formula	space group	system	method	remark	harmonic vibrational frequency [1/cm]
wurtzite gallium nitride	P6_3mc	Li–Sn complex (Li_Ga–Sn_Ga), charge -1, Cs symmetry, local vibrational mode: the highest of 9, mostly of atoms other than the defect's Li	r²SCAN	may lie within the host's longitudinal optical band	764